compound	case	functional	remark	shortest bond from adsorbate B to surface N [Å]	shortest hydrogen bond (N-H···F, from the surface's H to the acceptor) [Å]	largest change in B-F bond length on adsorption [Å]
BF3 adsorbed on θ-TaN(0001), with a full layer of NH in the places of the next N	coverage 1.12 per nm², intact	r²SCAN+rVV10	an idealized termination; a bond of the surface opens	1.54	1.66	0.128